First-principles data

| Crystal | Space group | Case | Theory | Density of states N(E) averaged over approximately EF ± 0.4 eV [states/eV per atom] |
|---|---|---|---|---|
| ZrTa2N | P4/nmm | O atom occupying a N lattice site (ON), 1 in 8 | GGA-PBEsol | 0.704 |
| Zn7Al | Fm-3m | neutral Al-on-Zn antisite (AlZn) (next to 2 Al and 10 Zn), 32-atom cell | HSE06 hybrid DFT | 0.278 |
| TaPtSe2Te2 | P-3m1 | neutral Se-on-Pt antisite, 24-atom cell | optPBE-vdW | 0.392 |
| Mo2AlN | P6_3/mmc | P atom occupying a N lattice site (PN), 25% P | rSCAN | 0.575 |
| La5Ir2Sn | Fmmm | - | r2SCAN+SOC | 0.880 |
| CaLa4Se5 | I4/m | neutral Ca self-interstitial (Ca_i), 30-atom cell | HSE06 hybrid DFT | 0.420 |
| Ag3SiTe4 | I-42m | - | HSE03 | 0.483 |
| ordered PtS0.8Se0.6Te0.6 | P1 | As atom occupying a S lattice site (AsS) (site 4 of 4), 1 in 8 | HSE12s | 0.128 |
| BaMgAg | Fmmm | - | r2SCAN meta-GGA | 0.720 |
| YPtGa4 | P21/m | - | r2SCAN meta-GGA | 0.248 |
| Hf2Ta3VC6 | P3m1 | Ti atom occupying a Hf lattice site (Ti_Hf) (site 2 of 2), 1 in 8 | HSE06 hybrid DFT | 0.218 |
| Ti3Mo2Si3C8 | P3m1 | Ga atom occupying a Si lattice site (GaSi) (site 1 of 3), 11.1% Ga | GGA-PBEsol | 0.345 |
| Sc3As2Te | P6_3/mmc | Se atom occupying a Te lattice site (SeTe), 1 in 8 | MS-PBEl | 0.285 |
| C49 HfSi2 | Cmcm | Ga substituting for Si (next to 6 Hf and 2 Si), 5% Ga | GGA-PBEsol | 0.228 |
| Pt3In | C2/m | neutral Pt vacancy (VPt) (site 1 of 3), 32-atom cell | HSE06 hybrid DFT | 0.390 |
| HfPt8 | I4/mmm | neutral Pt vacancy (VPt) (next to 1 Hf and 11 Pt), 27-atom cell | HISS | 0.577 |